crystal; case; functional; shortest C-Ir distance (adsorbate C, surface Ir) [Å]; shortest O-Ir distance (adsorbate O, surface Ir) [Å]; C–H bond length in the adsorbate [Å]; C–O bond length in the adsorbate [Å]
HCHO adsorbed on Ir(111) precovered with 1.9 (MeCp) per nm²; 1.61 nm² cell; rev-vdW-DF2; 2.13; 2.03; 1.11; 1.39